Simulation summary

When the etch step (*Si)2(*SiCl)SiCl + HCl(g) → (*Si)2SiCl2 + *SiHCl (HCl breaking the Si-Si dimer bond; biaxially strained by +2%) on (2×1) Si(100) with one chlorine atom chemisorbed on each atom of the surface dimers (cell area 1.23 nm²) is calculated with r²SCAN+rVV10, the ZPE correction to the activation energy from the adsorbed state is -0.04 eV, the ZPE correction to the transition-state energy relative to the separated reactants is -0.03 eV, the zero-point energy correction to the adsorption energy prior to reaction is 0.01 eV and the ΔZPE of reaction, from isolated reactants to product is 0.07 eV.

When the reaction Br* + H* → HBr(g) (recombinative desorption) at two neighbouring top atoms (Ge-Br and Ge-H) on otherwise H-saturated Si(111) (1.15 nm² supercell) is calculated with r²SCAN+rVV10, the ΔE_ZPE of activation is -0.09 eV and the zero-point energy correction to the reaction energy to the separated products is -0.07 eV.

We ran r²SCAN+rVV10 on the reaction O-Mg(C5H5)* + NH3 → O-Mg(NH2)* + CpH (co-reactant's ligand exchange; following O-H* + MgCp2 → O-Mg(C5H5)* + CpH; the grafted Mg is bonded to one O and one OH of the surface) on α-cristobalite SiO2(101) surface with a single-silanol density of 4.9 nm⁻² (1.63 nm² supercell) and found that its zero-point energy correction to the activation energy from the adsorbed state is -0.17 eV, its zero-point energy correction to the transition-state energy relative to the separated reactants is -0.05 eV and its ZPE correction to the adsorption energy of the unreacted adsorbed state is 0.12 eV.